Calculated properties

Q: What does r2SCAN with HSE06's shift give for amorphous Ta0.48Hf0.4Si0.12O2.24 (remark: a learned potential made the glass)?
A: The computed optical band gap (Tauc) is 4.885 eV and the optical constant n at 633 nm is 2.014.